DFT results

| compound | space group | system | method | remark | ¹⁷⁷Hf HFC principal value Aii (lowest in magnitude) [MHz] | intermediate-magnitude principal value of the ¹⁷⁷Hf hyperfine tensor [MHz] | ¹⁷⁷Hf HFC principal value Aii (greatest in magnitude) [MHz] |
|---|---|---|---|---|---|---|---|
| HfO2 | Pca21 | Zr on Hf's site next to interstitial O, charge +1, spin 1/2, about C1 symmetry, nucleus: Hf with 7 O at 2.03 to 2.25 Å, 4.56 Å from the atom with the most spin | DFT-HSE06 | this charge is never the stable one; the electron may be partly the host's own; the isotropic part lacks core polarization | 4.11 | 4.15 | 6.68 |